Simulation summary

Crystal, System, Functional, "Mean lateral stress at the highest normal stress, tension positive [GPa]", Shear component of the traction on the boundary plane at the maximum normal stress [GPa]
Σ51 (117)[1-10] symmetric tilt grain boundary in fcc Cu, "normal tensile loading at 0 K, zero lateral strain, bicrystal of 48 sites, 2.5 Å minimum width, 12 Å GB spacing, cutoff 450 eV", DFT-r2SCAN, 12.5, 0.0